First-principles data

Ba₈Ga₈O₁₉(13-1) surface in C2/m, monoclinic by DFT-r2SCAN (remark: perhaps lowered by a distortion) → surface energy σ 0.78 J/m^2
La₂Ni(40-1) surface in C2/m, monoclinic by DFT-r2SCAN (remark: perhaps lowered by a distortion) → surface energy σ 0.65 J/m^2
Fe₇Al(PO₄)₈(10-1) surface in P1, triclinic by r2SCAN+U (remark: perhaps lowered by a distortion) → surface energy σ 0.68 J/m^2
CdGa₄P₄S(11-23) surface in R3m, rhombohedral by r2SCAN+rVV10 (remark: may be polar) → surface energy σ 1.12 J/m^2
ZrPd6Au5 in Cmmm, (132) surface by DFT-r2SCAN → surface energy σ 1.32 J/m^2
V₅Si₃(301) surface in I4/mcm, tetragonal by DFT-r2SCAN → surface energy σ 2.73 J/m^2
Ca₂Au₅Zn₅(112) surface in Pmmm, orthorhombic by DFT-r2SCAN → surface energy σ 1.01 J/m^2
Ti₂V₂C₃(001) surface in C2/m, monoclinic by DFT-PBEsol → surface energy σ 2.68 J/m^2
Ag₃Sn₄Se₈(20-1) surface in C2/m, monoclinic by DFT-r2SCAN → surface energy σ 0.30 J/m^2
YZrMn₄Ge₄(001) surface in P4/mmm, tetragonal by DFT-r2SCAN → surface energy σ 1.29 J/m^2
CaV₂O₆(20-1) surface in C2/m, monoclinic by DFT-r2SCAN → surface energy σ 0.44 J/m^2
CuCr2Se4 in Fd-3m, (311) surface by DFT-r2SCAN → surface energy σ 0.74 J/m^2